When thermal RuAl ALD with the RuF5–Al(N(CH3)2)3–H2 pulse sequence on the Al-terminated RuAl(100) starting surface (doses: 10 Pa for 2 s then 100 Pa for 10 s then 100 Pa for 10 s, with 5 s purges) is calculated with a mean-field microkinetic model on optB88-vdW//rev-vdW-DF2 (worse than guessing on published processes) (remark: this model missed its lab check; saturation is unsure, as dense layers rebuild the surface; no growth of RuAl, with solid C favoured; that may be false, as this functional puts deposition too far uphill), the net Al growth per cycle (200 °C) is 0.00 atoms/nm² and the net Ru growth per cycle (200 °C) is 0.00 atoms/nm².
We ran r2SCAN on HSE06 geometries on the Al-Ge pair (AlSi–GeSi) in 4H-silicon carbide (4H polytype, charge 0, spin 1/2, on the hexagonal site of Si and the hexagonal site of Si, about C1 symmetry, nucleus: C with 3 Si at 1.85 to 1.87 Å and 1 Al at 2.01 Å, with the most spin) (remark: probably depends on the cell's size; in a test radical the isotropic part was over 25% off the all-electron value) and found that its isotropic ¹³C hyperfine coupling a is 17.2 MHz and its axial ¹³C hyperfine coupling b (A∥ = a + 2b) is 13.0 MHz.
When the reaction Ga(NMe3)2* + 3 F* → Ga vacancy + GaF3(NMe3)2(g) at a top Ga atom (originally bonded to 5 F) on five-coordinate site of GaF3(01-12) (2.01 nm² supercell) is calculated with rev-vdW-DF2//r2SCAN+rVV10 (remark: not checked against measurements; a state may be metastable), the desorption energy of the etch product is 2.21 eV.
When the surface reaction HCHO* → CH2* + O* on the (0001) face of ruthenium at an initial methylcyclopentadienyl (MeCp) coverage of 1.9 nm⁻² (supercell area of 1.59 nm²) is calculated with harmonic transition-state theory on optB88-vdW//rev-vdW-DF2 (remark: the same calculation in rev-vdW-DF2 missed its lab check on clean surfaces' barriers; any barrier to entering the layer is left out), the log10 of the reaction probability per collision from the gas (300 °C, if the layer doesn't block it) is 0.0.
When an O vacancy with added 2 H near the interface of amorphous Al2O3 on β-Ga2O3(-201) (0.7 Å into the amorphous Al2O3 from interface 2) is calculated with HSE06 hybrid DFT (remark: one site in one model; a metastable level; the passivant doesn't stay bonded at the defect; its depth differs with its charge; this method missed its lab check), the transition level above valence band of β-Ga2O3 (+4/+3) is 3.61 eV and the transition level above valence band of β-Ga2O3 (+3/+2) is 2.39 eV.
When a Ga atom (bonded to 4 O at 1.82 to 1.86 Å) (the 2nd highest in coupling of 3 such) in non-crystalline Ga-Zn oxide of metal composition Ga:Zn = 5:1 (undefected host, quenched structure no. 3) is calculated with r2SCAN meta-GGA (remark: such values missed their lab check; a learned potential made the glass; the sign means little, as η is near 1), the quadrupole coupling C_Q of ⁷¹Ga is 14.6 MHz and the field-gradient asymmetry η is 0.90.
We ran HSE06 ΔSCF on r2SCAN geometries on an In atom (neighbours O at 2.13, 2.13, 2.14, 2.16, 2.17 and 2.35 Å; nearest metal Ga at 2.98 Å; 2.5 Å from the defect) at interstitial H (charge +1; as a hydroxyl; nearest metals In at 2.5 Å, In at 2.5 Å, In at 2.6 Å, In at 3.1 Å and Ga at 3.3 Å) in amorphous In-Ga-Zn-O (In:Ga:Zn = 3:2:1) (remark: not checked against measurements; a learned potential made the glass; without the cell's charged background, about 0.2 eV higher per unit of positive charge) and found that its core-level In 3d binding-energy shift (relative to its element's mean in the defect-free film) is 0.03 eV.
We ran r2SCAN+rVV10 on a t-Hf0.5Zr0.5O2 (112) slab in vacuum (P42/nmc, 8 cation layers) (indexed with a = 3.6 Å, b = 3.6 Å, c = 5.2 Å, alternating Hf/Zr layers, coverage of 3 HCl per 37 Å² surface cell on each side) (remark: not checked against measurements; it may have no barrier to the lower form; sensitive to the arrangement of H; only metastable) and found that its mean cation Bader charge in cation layer 1 (counted from the face with the higher vacuum level) is 2.64 e, its mean cation Bader charge in cation layer 2 (counted from the face with the higher vacuum level) is 2.65 e, its mean cation Bader charge in cation layer 3 (counted from the face with the higher vacuum level) is 2.70 e, its mean cation Bader charge in cation layer 4 (counted from the face with the higher vacuum level) is 2.67 e, its mean cation Bader charge in cation layer 5 (counted from the face with the higher vacuum level) is 2.69 e and its mean cation Bader charge in cation layer 6 (counted from the face with the higher vacuum level) is 2.67 e.
We ran r2SCAN meta-GGA on the B-Ca pair (BGa–CaGa) in wurtzite gallium nitride (charge 0, Cs symmetry, local vibrational mode: the 4th highest of 9, mostly of atoms other than the defect's B) (remark: may lie within the host's longitudinal optical band) and found that its harmonic wavenumber is 752 cm-1.
We ran r2SCAN ΔSCF on r2SCAN+rVV10 geometries on a surface Hf atom (bonded to 6 O, and to O of the adsorbate; 1.5 Å below the adsorbate-free surface's top heavy atom; one of 2 alike) beside intact adsorbed Hf(OiPr)4 on OH-terminated m-HfO2(-111) (terminal OH: 2.3 nm⁻², bridging OH: 2.3 nm⁻²) (adsorbed at an areal density of 0.57/nm²) (remark: its lab check passed, but had no case like this; less sure for a transition metal in a compound) and found that its core-level Hf 4f7/2 binding-energy shift (relative to the substrate's own line) is 0.03 eV, its initial-state part of the Hf 4f7/2 shift (relative to the substrate's own line) is -0.05 eV and its final-state (screening) part of the Hf 4f7/2 shift (relative to the substrate's own line) is 0.08 eV.
When the reaction Si-F + H2S → Si-SH + HF of one molecule with one Si-F bond in FSG (SiOF) with 7 at.% F (modeled as Si36F8O68) (for one representative 1.58 Å bond, attacked Si with Si–F 1.58 Å and Si–O 1.60, 1.62 and 1.62 Å, leaving F bonded to 1 Si) is calculated with transition-state theory on r2SCAN+rVV10 (remark: not checked against measurements; the glass is a bond-switching model; may be several orders of magnitude too high; no tunnelling or back reaction), the log10 of the rate constant in s⁻¹ (once the molecule is beside the bond, 25 °C) is -25.2 and the log10 of the rate per bond in s⁻¹ (in equilibrium with the gas at 1 bar, 25 °C) is -25.4.
When the C-O pair (CN–ON) in sinoite (disilicon dinitride oxide) (charge +1, spin 1/2, about C1 symmetry, nucleus: Si with 1 O at 1.62 Å, 2 N at 1.71 to 1.73 Å and 1 C at 1.82 Å, 1.82 Å from the atom with the most spin) is calculated with r2SCAN on HSE06 geometries (remark: the isotropic part lacks core polarization), the isotropic ²⁹Si hyperfine coupling a is 36.2 MHz and the axial ²⁹Si hyperfine coupling b (A∥ = a + 2b) is -0.94 MHz.
We ran rev-vdW-DF2 on an atomic H adsorbate on the Si termination of NbSi2(10-12) after preadsorption of Br to an areal density of 6.5 atoms/nm² (supercell area of 1.53 nm²) (remark: the surface itself rearranges) and found that its net Bader charge on the adsorbate is -0.50 e, its work function change on adsorption is -0.07 eV and its highest harmonic wavenumber of the adsorbate is 1491 cm-1.
We ran PBEsol ΔSCF on r2SCAN+rVV10 geometries on a surface O atom (bonded to 2 Ti, and to Ti of the adsorbate; 1.0 Å below the adsorbate-free surface's top heavy atom) beside the adsorbed product of the step O-H* + TiCl4 → O-TiCl3* + HCl on hydroxylated anatase TiO2(001) at a terminal OH coverage of 4.7 nm⁻² (adsorbed at an areal density of 0.78/nm²) (remark: its lab check passed, but had no case like this; the real surface's full reconstruction is left out; the product may have lower forms) and found that its core-level O 1s binding energy (from the vacuum level of the adsorbate-free surface, calibrated to one measured line) is 535.96 eV and its core-level O 1s binding-energy shift (relative to the substrate's own line) is 0.27 eV.
When interstitial C near the interface of SiO2 on 4H-SiC(1-100) (5.1 Å into the amorphous SiO2 from interface 2, bonded to 1 O + 1 Si at charge +2, bonded to 1 O + 2 Si at charge -2) is calculated with HISS (remark: one site in one model; shallow levels aren't counted; includes a wider rearrangement of the stack; the defect moves or rebonds away from this site), the stable charge with the Fermi level at the VBM of 4H-SiC is 2 e and the stable charge with the Fermi level at the CBM of 4H-SiC is 0.00 e.
When a P substitutional on O (PO) in YAG garnet is calculated with r2SCAN meta-GGA, the distance from the P atom to its nearest neighbour, O (charge +7) is 1.51 Å and the displacement of the P atom from the lattice site (charge +7) is 1.53 Å.
When the reaction TiBr4* → TiBr3* + Br* on Al-terminated γ-TiAl(110) precovered with 3.7 CH3CH(CH2)CH3 per nm² (1.37 nm² cell) is calculated with optB88-vdW//rev-vdW-DF2 (remark: the same calculation in rev-vdW-DF2 missed its lab check on clean surfaces' barriers; the surface itself rearranges; the program warned about an electronic state; an adsorbed state may be short-lived; the layer rearranges into a higher form than its reference, and a lower one may exist; may include a further rebuilding of the surface; getting through the layer probably has a higher barrier; no saddle, as the path falls straight to the products), the energy of the proposed path's top above the adsorbed reactant is 0.04 eV.
We ran r2SCAN meta-GGA on an O atom (bonded to 2 Ga and 2 Zn; 3.98 Å from the defect) at an O vacancy (charge +2; the missing O was bonded to 2 Ga and 1 Zn; nearest metals Ga at 2.1 Å, Zn at 2.1 Å, Ga at 2.5 Å, Zn at 2.8 Å and Ga at 3.1 Å) in non-crystalline Ga-Zn oxide of metal composition Ga:Zn = 2:1 (remark: such values missed their lab check; a learned potential made the glass; includes a lasting rearrangement of the glass) and found that its quadrupole coupling C_Q of ¹⁷O is 2.19 MHz and its field-gradient asymmetry η is 0.81.
We ran rev-vdW-DF2 on the band of the antisymmetric Si-N stretch of NH bonded to two Si (mixed with the Si-O stretch of OH bonded to Si; bend of OH bonded to Si; 11 modes per cell) on β-Si3N4(0001) with surface densities of 6.0 nm⁻² for OH and 6.0 nm⁻² for NH (1.5 nm² surface cell) (remark: not checked against measurements) and found that its infrared intensity (per cell, field normal to the surface) is 63 km/mol.
When the reaction Si(SiH3)F2-SiH3 + HF2⁻ (Si-Si cleavage, aqueous, Si cluster model) (A-type (associative) path, +1 explicit H2O, 1 M etchant) is calculated with LC-ωPBE-D3(BJ)/SMD//B3LYP-D4 (remark: this method missed its lab check; with so few waters the separated reactants lie too high, so the etchant seems too reactive), the Gibbs energy of the reactant complex relative to the separated reactants (25 °C) is 31.3 kJ/mol, the Gibbs energy of the first intermediate relative to the separated reactants (adduct, 25 °C) is 3.7 kJ/mol, the Gibbs energy of the second transition state relative to the separated reactants (Si-Si breaks, 25 °C) is 77.7 kJ/mol, the Gibbs energy of the second intermediate relative to the separated reactants (with the bond broken and a new group on the center, 25 °C) is 73.4 kJ/mol and the Gibbs energy of the product complex relative to the separated reactants (25 °C) is -127.5 kJ/mol.
When the Ga-Zn pair (GaAl–ZnAl) in wurtzite aluminum nitride (charge 0, spin 1/2, about Cs symmetry, nucleus: N with 4 Al at 1.89 to 1.90 Å, 2.92 Å from the atom with the most spin, mean of 2 alike) is calculated with r2SCAN on HSE06 geometries, the quadrupole coupling eQVzz/h of ¹⁴N is 0.26 MHz and the net spin on the atom (in its Voronoi cell) is 0.046 electrons.
We ran transition-state theory on HSE06-D3(BJ)//r2SCAN+rVV10 with a CCSD(T) cluster correction on the etch step (*Si)SiCl3 → *SiCl + SiCl2(g) (SiCl2 leaving; once the site has reacted with 2 HCl) on slab of Si(110) whose top-layer atoms are each capped with one H (cell area 1.25 nm²) (remark: r2SCAN+rVV10 missed its lab check on barriers; a higher saddle may lie on the way; a lower path may exist; other bonds change too) and found that its log10 of the rate constant of crossing the barrier in s⁻¹ (25 °C) is 0.2, its log10 of the rate constant of crossing the barrier in s⁻¹ (250 °C) is 5.6 and its log10 of the rate constant of crossing the barrier in s⁻¹ (600 °C) is 8.4.
We ran r2SCAN+rVV10 on layered hexagonal (held flat) GaN with Ca on 8.33% of the cation sites and Si on 8.33% of the cation sites (clamped to the wurtzite phase's (0001) plane at 0% biaxial strain, one quasi-random Ga40Ca4Si4N48 cell) and found that its volume per cation site is 22.41 Å³, its c/a ratio is 1.578 and its mean in-plane stress (positive if tensile) is -17.8 GPa.
We ran binary-encounter-Bethe (BEB) theory on G0W0 levels//ωB97X-D3(BJ) on gaseous B(SH)2 (name: bis(sulfanyl)boron) (remark: not checked against measurements) and found that its electron-impact ionization rate coefficient (Maxwellian electrons, kT = 2 eV) is 4.6e-16 m³/s, its electron-impact ionization rate coefficient (Maxwellian electrons, kT = 3 eV) is 3.2e-15 m³/s, its electron-impact ionization rate coefficient (Maxwellian electrons, kT = 5 eV) is 1.8e-14 m³/s and its electron-impact ionization rate coefficient (Maxwellian electrons, kT = 10 eV) is 8.5e-14 m³/s.